[BLYP] NiGaSn2O6 (space group R3): magnetization M = 0.15 Bohr magnetons per atom